HSE06 run on Rh3CoAs4P4 (P1) finished: average volume per atom = 15 Å³ per atom
PBEsol run on NbTiPbBaO6 (I4/mmm) finished: average volume per atom = 13 Å³ per atom
HSE06 run on Rh2Y5O12 (C2/m) finished: average volume per atom = 13 Å³ per atom
HSE06 run on Ca2RuAlO6 (Fm-3m) (remark: not the ground state) finished: average volume per atom = 11 Å³ per atom
PBEsol run on Sn2In3Ag3Cu4 (Cm) finished: average volume per atom = 19 Å³ per atom
PBEsol run on CoPtCu2 (P4mm) finished: average volume per atom = 12 Å³ per atom
PBEsol run on Sn3AgAu3 (R-3) finished: average volume per atom = 23 Å³ per atom
PBEsol run on Ru2BaGe2 (Fddd) finished: average volume per atom = 21 Å³ per atom